Y2MnTiO6 (P4/mmm) | DFT (PBEsol) | electronic density of states near the Fermi level (within about 0.2 eV): 0.310 states/eV per atom
platinum disulphide (PtS2) (P-3m1) | rev-vdW-DF2 | lowest zone-center optical phonon frequency (negative if imaginary): 292.6 cm^-1
Heusler TiNi2Al | DFT (r2SCAN) | B_0: 181 GPa
metatelluric acid (H2TeO4) (P2_12_12_1) | r2SCAN+D3(BJ) | electron effective mass m*: 0.57 m₀
ordered Sn0.75Si0.25O2 (Cmmm), at a pressure of 5 GPa | DFT-LDA | calculated VBM–CBM gap: 1.23 eV
InGa5P3As3 (Cm), -1.5% (001) biaxial strain | DFT (PBEsol) | calculated VBM–CBM gap: 0.65 eV
In3Ag5O4 (Pm) | DFT (PBE) | atomic volume: 18.8 Å^3/atom
HgSnN2 (P-6m2) | PBE+D3(BJ) | density: 8.095 g/cm^3 | average nearest-neighbour interatomic distance: 2.105 angstrom | unit cell dimension a: 3.646 angstrom | lattice constant c: 6.187 angstrom | mean Sn-site bond distance (CN = 3): 2.105 angstrom
orthorhombic zinc silicon nitride, ε_biax = +1% in the (001) plane, all other strains zero | TPSS | calculated VBM–CBM gap: 3.26 eV
HfTiSi2 (Pmc21), +1.5% biaxial strain in the (001) plane | DFT (r2SCAN) | calculated VBM–CBM gap: 0.00 eV
TiWN2 (P3m1) | DFT-LDA (remark: doubtful: it includes the strain energy of another functional's geometry) | ΔH_f: -1.33 eV per atom
PbSnSTe (R3m), at 1 GPa | DFT-LDA | atomic volume: 26.8 Å^3/atom